{"compound": "Ca5PdCu4", "space_group": "P4/mmm", "system": "on the lattice of Ca5PdAg4", "method": "DFT (r2SCAN)", "mean density of states in a window of roughly ±0.2 eV centred on E_F [states/eV per atom]": 0.599}
{"compound": "SrGa2P2", "space_group": "P63/mmc", "method": "DFT (r2SCAN)", "computed direct gap E_g,dir [eV]": 0.860}
{"compound": "PbCaSn2O6", "space_group": "P4/mmm", "method": "MACE-MPA-0 (machine-learned potential)", "ΔH_f [eV/atom]": -1.9}
{"compound": "Ca4Ni4Al", "space_group": "C2/m", "method": "MACE-MPA-0 (machine-learned potential)", "average volume per atom [Å³/atom]": 21}
{"compound": "NiGe", "space_group": "P63/mmc", "method": "SCAN", "remark": "doubtful: it includes the strain energy of another functional's geometry", "ΔH_f [eV/atom]": -0.3}
{"compound": "La4SiSbTe2", "space_group": "Imma", "method": "DFT (r2SCAN)", "a-axis lattice constant [angstrom]": 9.126, "unit cell dimension b [angstrom]": 12.92, "cell length c [angstrom]": 9.124, "calculated density [g/cm3]": 5.930, "mean distance to the closest neighbouring atom [angstrom]": 3.209}
{"compound": "TiNiAl4", "space_group": "P-1", "method": "DFT (r2SCAN)", "average volume per atom [Å³/atom]": 15}
{"compound": "FrAgCu2S2", "space_group": "C2/m", "system": "C2/m order with 33% unlike pairs", "method": "DFT-PBEsol", "configurational energy relative to the ordered C2/m structure containing 67% unlike pairs [meV atom⁻¹]": 8.562}